DFT results

## Co5AlCu (I4mm), (001) biaxial strain, ε_∥ = +1.6%, ε_⊥ = 0
HSE06 results
remark: doubtful: the cells may be in different spin or electronic states, so their differences needn't come from the stated change
magnetization M: 1.3 μ_B/atom

## Si5C3 (P-4m2), at 1.5 GPa
HSE06 results
remark: doubtful
average DOS within approximately ±0.2 eV of the Fermi level: 0.158 states/eV per atom